DFT results

Task: estimate the r²SCAN result for LiNb₂Se₄ [P3̄m1].
Answer: density 5.88 g/cm³, energy above competing phases 20 meV/atom, cohesive energy 4.63 eV/atom and states at Fermi level 0.46 per eV per atom